rhombohedral LaAlO₃, point defect Si_Al, q = +1, point group S₆ by HSE06 at r²SCAN's lattice → mean Si–O distance (defect Si to 6 O neighbours) 1.812 Å